Computed values

DFT-PBEsol predicts that BeCdGeO4 (I-4, no. 82) (remark: without LO-TO splitting) has a highest-frequency Γ mode without LO–TO splitting of 788 cm-1.